Calculated properties

formula & symmetry & method & result \\
\hline
Sr6CaHf(BO3)6 & R-3 & r²SCAN & hole mass (in the ab plane) 11 m_e; hole mass (along c) 5.5 m_e \\
monoclinic LiBiAs2O7 & C2, #5 & r²SCAN & hole mass (at 20° from [101]) 0.97 m_e; hole mass (along b) 1.2 m_e; hole mass (along [10−1]) 5.2 m_e \\
Cs6OBr4 & R-3c & r2SCAN+rVV10 & hole mass (along c) 47 m_e \\
tetragonal AuAlTe2 & P42/m, #84 & r2SCAN+rVV10 & hole mass (in the ab plane) 1.0 m_e; hole mass (along c) 0.36 m_e \\
LaAuTeS & Pbcm & r2SCAN+rVV10 & hole mass (along a) 0.39 m_e; hole mass (along b) 0.92 m_e; hole mass (along c) 2.8 m_e \\
monoclinic C3H5N13O2 & C2/c, #15 & r2SCAN+rVV10 & hole mass (at 7° from the normal to the bc plane) 1.3 m_e; hole mass (at 7° from c) 2.5 m_e; hole mass (along b) 11 m_e \\
monoclinic BaZn2F6 & C2/m, #12 & r²SCAN & hole mass (at 14° from the normal to the bc plane) 8.4 m_e; hole mass (along b) 8.6 m_e \\
monoclinic Zn2InRuO6 & C2/c, #15 & r²SCAN & hole mass (at 3° from c) 2.3 m_e; hole mass (at 3° from the normal to the bc plane) 4.6 m_e; hole mass (along b) 21 m_e \\